Relaxed structures from a DFT study of a Si vacancy near the interface of SiO2 on the polar faces of 4H-SiC (model 4)

They can include metastable forms and reference structures, such as a clean host or a free molecule. Learned potentials proposed many of the starting structures, and made any amorphous part.

A periodic cell (C92H8O62Si117, charge +1, net moment 1 μB), relaxed in r2SCAN:
279
Lattice="11.0972 0 0 -0.4268 11.089 0 -0.2095 -0.4619 25.8273" pbc="T T T"
C 8.871 4.134 0.636
C 9.712 1.155 0.723
C 6.693 1.9 0.738
C 0.731 3.354 0.731
C 5.104 7.733 0.721
C 10.405 9.328 0.703
C 7.201 9.984 0.677
C 4.172 10.736 0.685
C 1.531 0.259 0.827
C 3.702 2.553 0.833
C 5.903 4.693 0.77
C 2.935 5.522 0.771
C -0.006 6.341 0.752
C 8.107 7.082 0.769
O 2.357 8.269 0.853
Si 6.334 0.147 1.325
Si 8.441 2.394 1.327
Si 10.584 4.615 1.345
Si 7.626 5.334 1.338
Si 4.638 6.007 1.313
Si 1.718 6.794 1.335
Si 6.79 8.255 1.343
Si 3.807 8.934 1.305
Si 8.943 10.495 1.279
Si 3.271 0.82 1.417
Si 0.305 1.633 1.379
Si 2.446 3.827 1.373
Si 9.833 7.587 1.356
Si 5.4 3.054 1.526
C 0.453 10.085 1.5
C 0.707 9.825 3.026
C 6.328 0.144 3.214
C 0.326 1.645 3.248
C 8.445 2.376 3.221
C 10.576 4.595 3.231
C 7.6 5.319 3.23
C 4.637 6.039 3.218
C 1.638 6.8 3.211
C 9.753 7.551 3.235
C 6.759 8.281 3.226
C 3.782 9.022 3.185
C 8.875 10.497 3.186
C 3.328 0.867 3.274
C 5.449 3.079 3.346
C 2.465 3.834 3.259
Si 5.052 7.777 3.846
Si 2.037 8.553 3.754
Si 10.155 9.281 3.832
Si 1.599 0.398 3.853
Si 9.722 1.132 3.858
Si 6.756 1.858 3.895
Si 3.733 2.596 3.917
Si 0.754 3.361 3.877
Si 8.879 4.093 3.87
Si 5.903 4.826 3.892
Si 2.915 5.567 3.858
Si -0.07 6.317 3.859
Si 8.041 7.048 3.858
Si 7.182 10 3.85
Si 4.197 10.729 3.866
C 1.619 0.384 5.736
C 9.728 1.127 5.745
C 2.914 5.565 5.736
C -0.075 6.306 5.739
C 8.034 7.042 5.743
C 5.045 7.784 5.73
C 2.042 8.546 5.676
C 10.171 9.272 5.722
C 7.182 10.002 5.739
C 4.2 10.733 5.745
C 6.758 1.857 5.771
C 3.753 2.596 5.779
C 0.763 3.347 5.753
C 8.883 4.082 5.753
C 5.905 4.822 5.764
Si 3.33 7.3 6.347
Si 11.013 -0.1 6.38
Si 8.034 0.627 6.404
Si 5.048 1.364 6.402
Si 2.042 2.115 6.389
Si 10.159 2.849 6.398
Si 7.184 3.587 6.404
Si 4.192 4.33 6.384
Si 1.203 5.071 6.374
Si 9.314 5.807 6.381
Si 6.321 6.55 6.384
Si 0.351 8.037 6.358
Si 8.462 8.769 6.371
Si 5.478 9.503 6.387
Si 2.484 10.247 6.365
C 3.338 7.287 8.245
C 11.021 -0.099 8.27
C 8.037 0.625 8.297
C 5.055 1.358 8.294
C 2.054 2.117 8.271
C 10.166 2.84 8.297
C 7.19 3.582 8.299
C 4.2 4.319 8.261
C 1.208 5.062 8.255
C 9.313 5.799 8.27
C 6.317 6.543 8.272
C 0.354 8.028 8.257
C 8.462 8.764 8.264
C 5.482 9.501 8.287
C 2.493 10.244 8.261
Si 1.64 0.394 8.887
Si 9.738 1.113 8.935
Si 6.762 1.857 8.935
Si 3.77 2.596 8.891
Si 0.776 3.35 8.914
Si 8.9 4.078 8.933
Si 5.9 4.811 8.905
Si 2.919 5.548 8.87
Si -0.07 6.29 8.879
Si 8.025 7.032 8.884
Si 5.04 7.779 8.907
Si 2.067 8.516 8.883
Si 10.168 9.266 8.886
Si 7.192 9.992 8.929
Si 4.197 10.722 8.927
C 2.927 5.527 10.739
C 1.652 0.402 10.757
C 9.737 1.104 10.84
C 6.768 1.855 10.831
C 3.78 2.586 10.762
C 0.781 3.351 10.809
C 8.91 4.077 10.837
C 5.898 4.798 10.79
C -0.062 6.282 10.754
C 8.024 7.024 10.754
C 5.043 7.774 10.806
C 2.072 8.505 10.764
C 10.175 9.265 10.765
C 7.197 9.988 10.832
C 4.201 10.714 10.836
Si 9.749 7.522 11.329
Si 3.358 0.888 11.431
Si 0.358 1.616 11.411
Si 5.46 3.069 11.44
Si 2.513 3.798 11.412
Si 7.601 5.299 11.418
Si 4.612 6.036 11.396
Si 1.658 6.759 11.355
Si 6.764 8.258 11.428
Si 0.801 9.763 11.356
Si 6.342 0.129 11.474
Si 8.474 2.355 11.488
Si 10.617 4.593 11.493
Si 3.751 8.986 11.48
Si 8.906 10.456 11.507
C 9.747 7.514 13.148
C 1.698 6.699 13.202
C 0.846 9.803 13.199
C 0.348 1.615 13.271
C 2.628 3.67 13.317
C 7.567 5.28 13.305
C 4.596 6.031 13.271
C 6.777 8.245 13.324
C 6.349 0.127 13.375
C 3.4 1.032 13.354
C 8.461 2.364 13.413
C 5.31 3.015 13.359
C 10.65 4.61 13.506
C 3.736 8.982 13.465
C 8.921 10.421 13.53
C 3.774 2.58 13.783
Si 8.1 7.017 13.836
Si 1.666 0.421 13.868
Si 5.812 4.775 13.896
Si 2.929 5.458 13.886
Si 0.001 6.483 13.94
Si 5.086 7.707 13.938
Si 1.902 8.43 13.935
Si 10.348 9.109 13.94
Si 9.776 1.111 14
Si 6.73 1.865 14.008
Si 0.858 3.285 13.974
Si 8.864 4.116 14.028
Si 7.144 9.943 14.045
Si 4.193 10.762 13.98
H 3.758 2.596 14.876
C 0.38 8.017 15.159
O 1.494 0.435 15.518
O 5.643 4.876 15.527
O 2.802 5.395 15.525
O 8.443 6.967 15.452
O 10.046 1.202 15.637
O 6.922 1.919 15.644
O 0.88 3.006 15.623
O 5.36 7.482 15.554
O 4.28 10.69 15.629
O 8.615 4.343 15.659
O 6.799 9.869 15.678
Si 0.46 1.52 16.18
H 0.376 8.066 16.242
Si 8.452 5.732 16.511
Si 5.594 6.181 16.511
Si 5.495 10.218 16.603
Si 2.887 5.426 17.137
Si 6.752 1.847 17.244
O 7.028 6 17.304
O 9.753 5.716 17.471
O 4.29 6.214 17.486
O 6.302 0.345 17.599
O 5.55 2.858 17.614
O 1.422 5.996 17.574
O 4.956 9.149 17.719
O 0.553 1.398 17.773
O 3.197 4.046 17.947
O 8.05 2.062 18.217
Si -0.033 6.157 18.288
O -0.306 7.727 18.613
Si 4.473 3.367 18.692
Si 0.259 0.816 19.244
O 10.518 10.32 19.213
Si 4.719 9.5 19.287
O 3.808 2.174 19.518
O 3.664 10.718 19.501
O 0.026 5.239 19.657
Si 0.044 8.897 19.666
O 10.139 1.729 19.847
Si 8.515 1.94 19.778
O 5.355 4.201 19.792
O 1.653 8.974 19.781
O 6.141 9.738 19.984
O 1.648 0.841 20.097
O 4.118 8.232 20.101
Si 3.266 0.834 20.173
O 2.274 6.411 20.233
O 7.878 3.284 20.484
Si 2.624 7.956 20.583
O 7.934 0.695 20.652
Si 1.115 5.433 20.82
Si 6.411 3.817 20.963
O -0.402 8.381 21.146
Si 7.171 10.271 21.074
O 8.447 9.305 21.165
O 1.866 4.122 21.44
O 3.69 0.898 21.767
O 5.782 2.576 21.836
O 8.58 6.723 21.761
O 6.514 5.129 21.907
Si 9.302 8.169 21.922
O 0.519 6.165 22.159
O 2.362 8.144 22.187
Si 4.506 1.993 22.591
O 6.584 10.114 22.583
Si 7.47 6.098 22.766
Si 2.44 4.293 22.963
O 3.64 3.229 23.148
Si 1.607 7.002 23.059
O 2.781 5.861 23.332
O 6.63 7.417 23.379
O 9.432 8.269 23.562
Si 6.301 8.998 23.72
O 8.178 5.127 23.903
O 4.687 9.285 23.948
O 5.131 1.193 24.016
O 7.594 2.47 24.062
O 10.056 3.165 24.091
O 1.345 3.993 24.084
O -0.045 10.091 24.065
O 2.895 -0.319 24.17
O 1.022 1.448 24.227
O 0.788 7.628 24.31
Si 8.603 3.682 24.578
Si -0.487 8.647 24.631
Si 0.421 2.86 24.727
Si 3.935 10.482 24.7
Si 1.406 -0.012 24.786
Si 6.256 2.179 24.922
O 7.074 9.536 25.041
O 5.671 3.729 25.18
H 9.505 0.711 25.452
H 2.715 5.077 25.508
H -0.24 5.849 25.485
H 7.882 6.622 25.506
H 4.877 7.234 25.452
H 3.532 2.163 25.569

A periodic cell (C92H8O62Si117, charge +1, net moment 1 μB), relaxed in r2SCAN:
279
Lattice="11.0972 0 0 -0.4268 11.089 0 -0.2095 -0.4619 25.8273" pbc="T T T"
O 2.851 8.809 0.112
C 8.911 4.142 0.628
C 7.223 9.982 0.649
C 9.753 1.154 0.719
C 6.749 1.949 0.687
C 0.78 3.336 0.734
C -0.021 6.304 0.735
C 10.427 9.312 0.723
C 1.571 0.224 0.838
C 3.758 2.544 0.822
C 5.95 4.718 0.793
C 2.992 5.547 0.76
C 8.148 7.078 0.779
C 5.19 7.708 0.809
C 4.278 10.747 0.754
Si 6.385 0.198 1.259
Si 8.469 2.401 1.302
Si 8.956 10.495 1.266
Si 3.342 0.796 1.408
Si 0.347 1.609 1.379
Si 2.495 3.79 1.37
Si 10.594 4.559 1.351
Si 7.666 5.336 1.355
Si 4.699 6.013 1.361
Si 1.635 6.544 1.405
Si 9.847 7.583 1.364
Si 6.854 8.259 1.373
Si 3.978 8.998 1.358
Si 5.459 3.054 1.508
C 0.521 10.026 1.491
C 0.733 9.802 3.027
C 6.359 0.144 3.191
C 0.353 1.631 3.249
C 8.473 2.371 3.211
C 10.602 4.578 3.235
C 7.632 5.315 3.247
C 4.663 6.022 3.249
C 1.652 6.78 3.209
C 9.773 7.539 3.241
C 3.773 8.983 3.201
C 8.896 10.49 3.179
C 3.353 0.861 3.274
C 5.481 3.071 3.34
C 2.497 3.823 3.255
C 6.786 8.278 3.252
Si 2.046 8.547 3.77
Si 10.171 9.274 3.832
Si 1.631 0.39 3.85
Si 9.743 1.126 3.853
Si 6.783 1.846 3.888
Si 3.77 2.582 3.915
Si 0.782 3.344 3.881
Si 8.899 4.078 3.877
Si 5.936 4.806 3.904
Si 2.958 5.539 3.877
Si -0.079 6.299 3.875
Si 8.059 7.04 3.877
Si 5.077 7.758 3.867
Si 7.201 10.006 3.851
Si 4.225 10.73 3.852
C 1.638 0.373 5.734
C 9.747 1.12 5.743
C 2.928 5.557 5.743
C -0.058 6.296 5.744
C 5.063 7.777 5.742
C 2.054 8.53 5.678
C 10.187 9.265 5.721
C 7.2 9.999 5.742
C 4.22 10.722 5.737
C 6.779 1.851 5.769
C 3.775 2.589 5.777
C 0.784 3.337 5.754
C 8.903 4.072 5.758
C 5.926 4.813 5.772
C 8.053 7.035 5.755
Si 11.03 -0.106 6.38
Si 8.052 0.623 6.407
Si 5.068 1.355 6.4
Si 2.064 2.104 6.389
Si 10.177 2.839 6.401
Si 7.202 3.576 6.412
Si 4.213 4.318 6.391
Si 1.219 5.059 6.381
Si 9.326 5.796 6.391
Si 6.339 6.541 6.394
Si 3.348 7.292 6.357
Si 0.362 8.031 6.365
Si 8.476 8.766 6.377
Si 5.498 9.499 6.392
Si 2.503 10.24 6.364
C 3.349 7.282 8.248
C -0.064 -0.104 8.269
C 8.05 0.621 8.299
C 5.068 1.352 8.292
C 2.067 2.111 8.271
C 10.179 2.834 8.299
C 7.203 3.575 8.303
C 4.212 4.313 8.263
C 1.219 5.056 8.257
C 9.325 5.793 8.274
C 6.328 6.537 8.277
C 0.364 8.023 8.259
C 8.473 8.76 8.268
C 5.495 9.497 8.289
C 2.506 10.237 8.257
Si 1.652 0.388 8.888
Si 9.749 1.107 8.94
Si 6.773 1.851 8.94
Si 3.783 2.59 8.894
Si 0.788 3.343 8.918
Si 8.912 4.071 8.939
Si 5.912 4.805 8.91
Si 2.93 5.543 8.875
Si -0.06 6.284 8.884
Si 8.037 7.029 8.89
Si 5.052 7.775 8.911
Si 2.077 8.512 8.886
Si 10.178 9.263 8.892
Si 7.204 9.989 8.934
Si 4.208 10.718 8.93
C 2.934 5.524 10.74
C 1.658 0.399 10.757
C 9.744 1.1 10.843
C 6.774 1.851 10.834
C 3.787 2.583 10.763
C 0.788 3.348 10.81
C 8.917 4.073 10.839
C 5.905 4.795 10.791
C -0.056 6.28 10.755
C 8.03 7.021 10.756
C 5.049 7.771 10.805
C 2.077 8.504 10.762
C 10.181 9.263 10.768
C 7.203 9.987 10.834
C 4.207 10.712 10.836
Si 9.755 7.52 11.332
Si 3.362 0.886 11.433
Si 0.364 1.614 11.415
Si 5.466 3.066 11.445
Si 2.519 3.796 11.415
Si 7.606 5.296 11.42
Si 4.619 6.035 11.397
Si 1.662 6.758 11.354
Si 6.769 8.258 11.432
Si 0.806 9.762 11.36
Si 6.347 0.126 11.479
Si 8.479 2.353 11.492
Si 10.623 4.591 11.498
Si 3.756 8.983 11.48
Si 8.91 10.453 11.516
C 9.748 7.514 13.15
C 1.697 6.701 13.196
C 0.847 9.806 13.203
C 0.349 1.616 13.272
C 2.63 3.672 13.318
C 7.567 5.28 13.303
C 4.596 6.033 13.268
C 6.776 8.246 13.324
C 6.346 0.125 13.377
C 3.398 1.034 13.353
C 8.461 2.363 13.414
C 5.312 3.015 13.363
C 10.65 4.611 13.505
C 3.735 8.981 13.456
C 8.918 10.42 13.541
C 3.775 2.58 13.784
Si 8.098 7.018 13.834
Si 1.665 0.425 13.878
Si 5.81 4.777 13.9
Si 2.927 5.464 13.884
Si 0.002 6.483 13.941
Si 5.085 7.709 13.937
Si 1.902 8.431 13.934
Si 10.349 9.109 13.945
Si 9.776 1.113 14.005
Si 6.731 1.861 14.014
Si 0.858 3.287 13.975
Si 8.861 4.117 14.029
Si 4.188 10.761 13.976
Si 7.135 9.942 14.061
H 3.758 2.595 14.878
C 0.383 8.016 15.159
O 8.433 6.973 15.447
O 1.487 0.447 15.527
O 5.63 4.888 15.528
O 2.783 5.426 15.517
O 10.044 1.213 15.638
O 6.927 1.901 15.645
O 0.878 3.017 15.62
O 5.352 7.493 15.553
O 4.248 10.68 15.62
O 8.599 4.347 15.655
O 6.762 9.862 15.687
Si 0.455 1.536 16.191
H 0.383 8.066 16.241
Si 8.437 5.738 16.507
Si 5.58 6.193 16.514
Si 5.448 10.207 16.613
Si 2.87 5.455 17.13
Si 6.731 1.83 17.247
O 7.017 6.011 17.3
O 9.747 5.726 17.447
O 4.272 6.243 17.479
O 6.246 0.34 17.595
O 5.537 2.856 17.588
O 1.408 6.024 17.575
O 4.877 9.167 17.739
O 0.531 1.441 17.782
O 3.189 4.064 17.904
O 8.026 2 18.225
Si -0.055 6.183 18.278
O -0.345 7.748 18.601
Si 4.467 3.397 18.661
Si 0.237 0.837 19.248
O 10.488 10.345 19.172
Si 4.679 9.54 19.315
O 3.776 2.224 19.491
O 4.079 -0.318 19.584
O -0.019 5.266 19.642
Si 0 8.928 19.647
O 5.373 4.286 19.698
Si 8.477 1.925 19.797
O 1.609 9.004 19.754
O 10.098 1.705 19.868
O 6.135 9.753 19.955
O 1.623 0.868 20.1
O 4.072 8.274 20.134
Si 3.244 0.911 20.216
O 2.215 6.454 20.254
O 7.909 3.34 20.405
Si 2.568 8.004 20.587
O 7.849 0.733 20.727
Si 1.044 5.475 20.823
Si 6.431 3.864 20.865
O -0.476 8.45 21.128
Si 7.052 10.303 21.142
O 8.379 9.418 21.3
O 1.776 4.167 21.452
O 5.791 2.585 21.621
O 8.555 6.776 21.715
O 3.621 1.062 21.803
O 6.551 5.121 21.881
Si 9.244 8.226 21.933
O 0.425 6.213 22.149
O 2.253 8.214 22.18
Si 4.562 2.139 22.541
O 6.318 10.027 22.579
Si 7.495 6.096 22.742
Si 2.458 4.373 22.924
O 3.775 3.483 22.987
Si 1.513 7.055 23.039
O 2.699 5.948 23.321
O 6.638 7.358 23.397
O 9.374 8.27 23.577
Si 6.162 8.904 23.744
O 5.2 1.525 23.914
O 8.28 5.159 23.868
O 7.669 2.541 24.04
O 10.151 3.176 24.104
O 1.469 3.961 24.118
O 4.561 8.874 24.065
O -0.184 10.155 24.117
O 1.157 1.426 24.248
O 2.413 10.477 24.214
O 0.7 7.656 24.305
Si 8.684 3.714 24.552
Si 10.54 8.674 24.632
Si 0.515 2.834 24.718
Si 1.416 -0.071 24.783
Si 6.287 2.277 24.852
Si 3.447 9.543 25.016
O 7.011 9.487 25.015
O 5.755 3.84 25.206
H 9.549 0.705 25.447
H 2.76 5.094 25.499
H -0.221 5.804 25.47
H 7.902 6.624 25.515
H 4.939 7.208 25.544
H 3.612 2.099 25.556

A periodic cell (C92H8O62Si117, charge +4), relaxed in r2SCAN:
279
Lattice="11.0972 0 0 -0.4268 11.089 0 -0.2095 -0.4619 25.8273" pbc="T T T"
C 8.864 4.14 0.627
C 9.706 1.162 0.714
C 6.689 1.909 0.734
C 0.729 3.353 0.722
C -0.014 6.349 0.738
C 5.091 7.746 0.706
C 10.472 9.329 0.709
C 7.205 9.984 0.651
C 4.171 10.755 0.671
C 1.529 0.207 0.818
C 3.69 2.562 0.824
C 5.893 4.701 0.753
C 2.925 5.539 0.759
C 8.103 7.093 0.759
O 2.329 8.306 0.862
Si 6.33 0.161 1.317
Si 8.428 2.412 1.316
Si 10.571 4.62 1.332
Si 7.618 5.341 1.321
Si 4.63 6.019 1.294
Si 1.709 6.809 1.316
Si 6.779 8.259 1.325
Si 3.802 8.956 1.281
Si 8.913 10.525 1.29
Si 3.283 0.831 1.414
Si 0.281 1.659 1.376
Si 2.441 3.842 1.359
Si 9.822 7.583 1.356
Si 5.394 3.065 1.513
C 0.467 10.075 1.473
C 0.682 9.856 2.971
C 6.323 0.155 3.209
C 0.319 1.657 3.239
C 8.44 2.386 3.215
C 2.457 3.85 3.25
C 10.567 4.605 3.222
C 7.59 5.329 3.22
C 4.628 6.052 3.206
C 1.624 6.818 3.2
C 9.74 7.553 3.231
C 6.748 8.293 3.214
C 3.767 9.04 3.173
C 8.866 10.509 3.184
C 3.328 0.884 3.269
C 5.442 3.091 3.338
Si 2.041 8.553 3.745
Si 1.608 0.426 3.836
Si 2.909 5.58 3.844
Si -0.08 6.322 3.85
Si 8.023 7.053 3.847
Si 5.041 7.787 3.832
Si 10.133 9.275 3.814
Si 7.167 10.009 3.842
Si 9.713 1.147 3.854
Si 6.749 1.87 3.885
Si 3.73 2.616 3.907
Si 0.748 3.379 3.866
Si 8.869 4.105 3.858
Si 5.894 4.838 3.879
Si 4.194 10.743 3.857
C 1.611 0.393 5.72
C 9.721 1.139 5.741
C 0.755 3.358 5.746
C 8.875 4.093 5.746
C 2.905 5.578 5.728
C -0.084 6.316 5.732
C 8.024 7.053 5.735
C 5.036 7.797 5.722
C 2.03 8.563 5.662
C 10.168 9.284 5.704
C 7.174 10.013 5.733
C 4.193 10.745 5.74
C 6.751 1.869 5.766
C 3.746 2.609 5.773
C 5.896 4.834 5.756
Si 3.324 7.31 6.334
Si 0.343 8.045 6.345
Si 11.007 -0.089 6.366
Si 8.027 0.638 6.395
Si 5.042 1.376 6.393
Si 2.036 2.127 6.376
Si 10.152 2.861 6.389
Si 7.176 3.598 6.394
Si 4.185 4.342 6.374
Si 1.196 5.081 6.364
Si 9.305 5.816 6.37
Si 6.313 6.56 6.373
Si 8.454 8.778 6.357
Si 5.472 9.513 6.378
Si 2.479 10.261 6.354
C 1.198 5.075 8.249
C 3.328 7.301 8.238
C 0.345 8.041 8.248
C 11.014 -0.087 8.261
C 8.028 0.637 8.291
C 5.047 1.371 8.289
C 2.044 2.129 8.263
C 10.157 2.853 8.292
C 7.181 3.595 8.294
C 4.191 4.332 8.256
C 9.304 5.811 8.264
C 6.307 6.556 8.266
C 8.455 8.777 8.257
C 5.474 9.513 8.283
C 2.484 10.256 8.252
Si 1.63 0.409 8.879
Si 9.727 1.127 8.93
Si 6.751 1.873 8.93
Si 3.758 2.612 8.884
Si 0.765 3.365 8.909
Si 8.888 4.093 8.929
Si 5.887 4.826 8.899
Si 2.906 5.565 8.864
Si -0.083 6.306 8.873
Si 8.013 7.047 8.877
Si 5.029 7.793 8.901
Si 2.055 8.533 8.876
Si 10.158 9.281 8.878
Si 7.181 10.007 8.923
Si 4.186 10.737 8.922
C 2.921 5.533 10.736
C 8.019 7.033 10.75
C 1.648 0.411 10.752
C 9.732 1.112 10.836
C 6.765 1.864 10.828
C 3.774 2.595 10.757
C 0.775 3.362 10.806
C 8.906 4.086 10.836
C 5.893 4.807 10.786
C -0.066 6.29 10.753
C 5.036 7.782 10.803
C 2.068 8.513 10.759
C 10.17 9.275 10.76
C 7.194 9.996 10.828
C 4.196 10.721 10.833
Si 9.736 7.538 11.332
Si 3.349 0.904 11.435
Si 0.349 1.633 11.415
Si 5.447 3.082 11.445
Si 2.502 3.811 11.418
Si 7.586 5.312 11.424
Si 4.598 6.049 11.403
Si 1.647 6.774 11.361
Si 6.752 8.272 11.434
Si 0.792 9.78 11.36
Si 6.331 0.145 11.48
Si 8.464 2.371 11.496
Si 10.607 4.607 11.505
Si 3.74 8.999 11.488
Si 8.895 10.471 11.516
C 9.745 7.52 13.15
C 1.699 6.706 13.203
C 0.847 9.814 13.2
C 0.348 1.623 13.268
C 2.626 3.674 13.317
C 7.558 5.284 13.305
C 4.588 6.034 13.271
C 6.773 8.249 13.322
C 6.344 0.137 13.373
C 3.401 1.042 13.353
C 8.463 2.373 13.412
C 5.303 3.019 13.358
C 10.644 4.62 13.508
C 3.73 8.986 13.463
C 8.914 10.43 13.523
C 3.783 2.574 13.792
Si 1.671 0.423 13.889
Si 5.813 4.774 13.92
Si 2.93 5.453 13.913
Si 8.105 7.013 13.858
Si 9.787 1.111 14.018
Si 6.744 1.866 14.036
Si 0.863 3.283 13.994
Si 0.007 6.481 13.961
Si 5.092 7.7 13.959
Si 1.905 8.425 13.953
Si 10.365 9.099 13.962
Si 4.198 10.756 14.003
Si 8.868 4.118 14.052
Si 7.148 9.939 14.067
H 3.764 2.594 14.885
C 0.39 8.013 15.17
O 1.49 0.439 15.524
O 5.634 4.88 15.536
O 2.794 5.393 15.535
O 8.453 6.962 15.459
O 10.051 1.203 15.642
O 0.88 3.003 15.63
O 5.369 7.476 15.559
O 4.288 10.687 15.637
O 6.932 1.924 15.654
O 8.604 4.347 15.664
O 6.798 9.869 15.68
Si 0.462 1.521 16.213
H 0.387 8.058 16.253
Si 8.452 5.733 16.539
Si 5.587 6.18 16.538
Si 5.5 10.218 16.63
Si 2.876 5.421 17.163
Si 6.755 1.857 17.268
O 7.025 6.002 17.311
O 9.758 5.708 17.473
O 4.276 6.22 17.49
O 6.316 0.349 17.603
O 5.538 2.856 17.605
O 1.409 5.99 17.572
O 4.967 9.137 17.72
O 0.553 1.394 17.792
O 3.195 4.038 17.951
O 8.054 2.083 18.226
Si -0.037 6.155 18.311
O -0.309 7.726 18.612
Si 4.468 3.353 18.702
O 10.511 10.315 19.224
Si 0.255 0.808 19.27
Si 4.724 9.483 19.296
O 3.807 2.157 19.521
O 3.668 10.703 19.488
O 0.019 5.232 19.669
Si 0.042 8.893 19.674
Si 8.518 1.949 19.793
O 5.353 4.187 19.795
O 1.651 8.968 19.787
O 10.14 1.732 19.86
O 6.15 9.727 19.98
O 1.649 0.828 20.109
O 4.121 8.214 20.097
Si 3.266 0.811 20.169
O 2.268 6.403 20.232
O 7.879 3.29 20.501
O 7.927 0.699 20.648
Si 2.625 7.947 20.581
Si 1.115 5.422 20.828
Si 6.407 3.814 20.972
Si 7.171 10.275 21.071
O -0.405 8.362 21.15
O 8.45 9.316 21.19
O 1.872 4.112 21.444
O 3.698 0.867 21.765
O 8.56 6.721 21.758
O 5.782 2.57 21.852
O 6.489 5.127 21.917
Si 9.294 8.158 21.917
O 0.529 6.153 22.175
O 2.375 8.137 22.188
Si 4.496 1.979 22.574
O 6.569 10.128 22.578
Si 7.447 6.104 22.76
Si 2.45 4.285 22.961
Si 1.629 6.99 23.055
O 3.629 3.197 23.162
O 2.799 5.849 23.342
O 6.619 7.425 23.388
O 9.435 8.238 23.57
Si 6.29 9.008 23.704
O 8.154 5.138 23.91
O 5.121 1.163 24.026
O 4.683 9.303 23.96
O -0.056 10.091 24.025
O 7.59 2.466 24.061
O 10.047 3.185 24.085
O 1.354 3.995 24.093
O 2.89 -0.296 24.185
O 0.988 1.444 24.231
O 0.813 7.629 24.315
Si 8.589 3.694 24.558
Si -0.462 8.64 24.584
Si 1.392 -0.015 24.746
Si 0.41 2.871 24.705
Si 3.955 10.537 24.672
Si 6.25 2.178 24.909
O 7.074 9.556 25.031
O 5.655 3.725 25.172
H 9.494 0.713 25.442
H 4.867 7.248 25.437
H 2.703 5.093 25.495
H -0.253 5.858 25.469
H 7.884 6.63 25.495
H 3.521 2.173 25.56
